At the r²SCAN+rVV10 level, bis(ethylcyclopentadienyl)ruthenium adsorbed on a full inhibitor layer of bis(dimethylamino)dimethylsilane (bound by SiMe2(NMe2)2 + H* → SiC4H12N* + C2H7N; 2.1 per nm²), less one molecule per cell, on a-SiO2 (4.1 OH/nm²) (supercell area of 1.45 nm²) (remark: not checked against measurements; one patch of a glass that a learned potential made; the reference layer relaxed to a lower form; the slab has a lower form) shows a molecular adsorption energy, E(surface + molecule) − E(surface) − E(molecule) of -0.98 eV.